| crystal | case | theory | remark | result |
|---|---|---|---|---|
| interstitial O near the interface of SiO2 on the polar faces of GaN | 5.1 Å into the GaN from interface 2, the N face, (000-1), of GaN against SiO2, bonded to 4 Ga at charge +2, bonded to 3 Ga at charge -2 | HSE | one site in one model; includes a wider rearrangement of the stack; the defect moves or rebonds away from this site; this method missed its lab check | Et − Ev (+2/+1), GaN 1.57 eV; depth of the (+2/+1) level below the GaN conduction band minimum 1.64 eV; Fermi level above the amorphous SiO2 VBM at which charge states +2 and +1 have equal formation energy 2.65 eV; trap depth below the conduction band of amorphous SiO2, +2/+1 transition 4.82 eV; Et − Ev (+1/0), GaN 1.57 eV; depth of the (+1/0) level below the GaN conduction band minimum 1.64 eV |
| H interstitial at Si3N4/polar GaN interfaces | 4.9 Å into GaN from interface 2, N face (000-1) of GaN against Si3N4, bonded to 1 N at charge +1 and to 3 Ga at charge -1 | r²SCAN | one site in one model; a metastable level in HSE06; the same calculation in HSE06 missed its lab check | Et − Ev (0/-1), GaN 1.48 eV |
| interstitial O atom near the interface of Al2SiO5 with GaN(0001) | 0.0 Å into the amorphous Al2SiO5 from interface 2, the N face, (000-1), of GaN against Al2SiO5, bonded to 1 Al + 3 Ga at charge +2, bonded to 1 Ga + 2 Si at charge -2 | HSE | one site in one model; this method missed its lab check | Et − Ev (0/-2), GaN 2.61 eV; depth of the (0/-2) level below the GaN conduction band minimum 0.60 eV; Fermi level above the amorphous Al2SiO5 VBM at which charge states 0 and -2 have equal formation energy 3.56 eV; trap depth below the conduction band of amorphous Al2SiO5, 0/-2 transition 2.15 eV |